{"formula": "MgF2", "sg": "Pa-3", "case": "(001) surface, 9.9 Å film", "xc": "r²SCAN", "ionization energy [eV]": 8.65}
{"formula": "Sn2GeSiO8", "sg": "Pmmm", "xc": "MACE-MPA-0+D3(BJ) (machine-learned potential)", "shear modulus (Hill average) [GPa]": 117.2, "Young's modulus (Hill average) [GPa]": 298.2, "highest zone-centre vibration of the computed cell [cm⁻¹]": 801.9, "Poisson's ratio (Hill average)": 0.272, "longitudinal speed of sound in a polycrystal [km/s]": 7.800, "transverse speed of sound in a polycrystal [km/s]": 4.367}
{"formula": "Na6O2BrCl", "sg": "#225", "xc": "PW91", "hole mass (harmonic mean over directions) [m_e]": 1.638}
{"formula": "Mg2CdHg3Te6", "sg": "C2", "xc": "PET-MAD-S 1.6+D3(BJ) (machine-learned potential)", "shear modulus (Hill average) [GPa]": 10.46, "Young's modulus (Hill average) [GPa]": 28.88, "highest zone-centre vibration of the computed cell [cm⁻¹]": 264.9, "energy of mixing from MgHg2Te3 and MgCd2Te3 in the I-4m2 structure [meV/atom]": -0.087, "Poisson's ratio (Hill average)": 0.380, "longitudinal speed of sound in a polycrystal [km/s]": 2.958}
{"formula": "FeGa", "sg": "Pm-3m", "case": "Si substituting for Ga, 1 in 16", "xc": "PBEsol", "substitution energy [eV]": -1.06}
{"formula": "Hf3S5Se", "sg": "#8", "xc": "PBE+D3(BJ)", "mean spacing of the layers [Å]": 5.842}
{"formula": "ordered Ga0.8Al0.2P(100)", "sg": "#44", "case": "thickness t = 5.8 Å", "xc": "r2SCAN+D3(BJ)", "surface energy [J/m2]": 1.16}
{"formula": "epsilon-InSe", "sg": "#187", "case": "Hg incorporated on the In sublattice (site 2 of 2), 1 out of 16", "xc": "vdW-DF-C09", "remark": "doubtful", "net spin moment of the cell [μB]": 0.000, "largest spin moment on one atom [μB]": 0.000}
{"formula": "platinum nickel telluride (PtNiTe2)", "sg": "#160", "case": "Fe incorporated on the Ni sublattice, biaxial ε_∥ = +1% on (0001), 14.3% Fe", "xc": "vdW-DF", "density of states within about 0.4 eV of the Fermi level [states/eV per atom]": 0.575, "spin polarisation near the Fermi level [%]": -6.80, "net spin moment of the cell [μB]": 2.546, "largest spin moment on one atom [μB]": 2.540}
{"formula": "ordered Sn0.2Si0.8C", "sg": "#160", "case": "neutral C antisite on the Si site (site 2 of 4), relative to the pure elements, supercell of 30 atoms", "xc": "LDA", "remark": "doubtful: it includes the strain energy of another functional's geometry", "formation energy [eV]": 4.50}
{"formula": "Ti2Hf2CN", "sg": "#65", "xc": "SevenNet-l3i5 (machine-learned potential)", "volume [Å³/atom]": 14.4}
{"formula": "Pb3C2Ge(11-20)", "sg": "#156", "case": "thickness t = 3.9 Å", "xc": "PBEsol", "mean distance to the nearest neighbour [Å]": 2.144, "distance between the film's outermost nuclei [Å]": 3.683, "shortest distance between two atoms [Å]": 1.902}
{"formula": "zincblende ZnS", "case": "neutral S-site vacancy, supercell size: 32 atoms, chemical potential limit: Zn-rich", "xc": "BLYP+D3(BJ)", "remark": "doubtful: it includes the strain energy of another functional's geometry", "formation energy [eV]": 2.10}
{"formula": "WO3", "sg": "P4/nmm", "xc": "WC", "calculated band gap [eV]": 0.55, "observed": "WO3 (P21/c): band gap = 2.76 eV"}
{"formula": "Sr2HfO4", "sg": "Pbam", "case": "(010) surface, 5.2 Å film", "xc": "PBE", "ionization energy [eV]": 4.03}
{"formula": "1T-TiSe2", "sg": "#164", "case": "neutral Li in an interstitial position, 27-atom supercell", "xc": "LDA", "density of states within about 0.4 eV of the Fermi level [states/eV per atom]": 0.361}
{"formula": "alpha-quartz SiO2(0001)", "case": "thickness t = 7.3 Å", "xc": "r²SCAN", "remark": "doubtful: it includes the strain energy of another functional's geometry", "surface energy [J/m2]": 2.57, "observed": "SiO2 (quartz, P3121): mean surface energy = 0.78 J/m² (powder)"}
{"formula": "Mg2OsH6", "sg": "Fm-3m", "case": "(111) surface, 15.3 Å film", "xc": "HSE06@PBE", "calculated smallest direct gap [eV]": 4.558}
{"formula": "gallium aluminum phosphide (GaAl2P3)", "sg": "#21", "case": "Sn incorporated on the Al sublattice (site 1 of 3), 1 out of 8", "xc": "PET-MAD-S 1.6 (machine-learned potential)", "substitution energy [eV]": 1.59}
{"formula": "strontium silicide (SrSi)", "sg": "#63", "case": "(100) surface, thickness t = 7.1 Å", "xc": "LDA", "surface energy [J/m2]": 1.07}
{"formula": "stannite-type SnHgCu2Se4", "case": "neutral Sn antisite on the Se site, 32-atom supercell", "xc": "HSE06", "calculated gap between filled and empty levels [eV]": 0.000}
{"formula": "GaAlAs2", "sg": "P3m1", "case": "under +2.4% of biaxial strain in the (0001) plane", "xc": "PBEsol+D3", "calculated widest gap near the Fermi level [eV]": 0.525, "calculated gap between filled and empty levels [eV]": 0.525}
{"formula": "Hf3CN2", "sg": "I4/mmm", "case": "neutral O interstitial, 30-atom cell, from the pure elements", "xc": "r²SCAN", "remark": "doubtful", "formation energy [eV]": 0.03}
{"formula": "Au2SiP2", "sg": "#63", "xc": "PET-OMat-S (machine-learned potential)", "formation energy [eV/atom]": 0.12}
{"formula": "TiSnS4", "sg": "Cm", "case": "sheet, 2 layers", "xc": "r2SCAN+rVV10", "remark": "doubtful", "ionization energy [eV]": 6.61}
{"formula": "Ni-Cu compound Ni2Cu5", "sg": "#12", "xc": "EAM (force field)", "remark": "without LO-TO splitting", "highest zone-center phonon frequency [cm-1]": 247}
{"formula": "HfZr3O8", "sg": "Pmm2", "case": "Bi substituting for Zr (site 1 of 2), 1 in 6", "xc": "AM05", "net spin moment of the cell [μB]": 0.958, "largest spin moment on one atom [μB]": 0.133}
{"formula": "AlV2C MAX phase", "sg": "#194", "xc": "LDA", "density of states within about 0.4 eV of the Fermi level [states/eV per atom]": 0.554}
{"formula": "Cs2Pb2BrCl5", "sg": "I4/mmm", "xc": "PBEsol", "calculated band gap [eV]": 1.59}
{"formula": "HgZn3Se2Te2", "sg": "Pmm2", "case": "neutral Zn vacancy (site 3 of 3), 32-atom cell, from the pure elements", "xc": "MACE-MPA-0+D3(BJ) (machine-learned potential)", "formation energy [eV]": 1.61}
{"formula": "cadmium fluoride (CdF2)", "case": "slab model of the (111) surface, thickness ~10 Å, Br replacing the outermost F atoms", "xc": "HSE06@PBE", "ionization energy [eV]": 7.93}
{"formula": "Nb2Cr2CN", "sg": "P4mm", "case": "Al substituting for Cr (next to 1 C), 1 in 8", "xc": "PBEsol", "lattice constant a [Å]": 3.051, "lattice constant c [Å]": 7.221, "mean distance from the doped site to its nearest neighbour [Å]": 2.071, "change in volume per atom [%]": 1.037}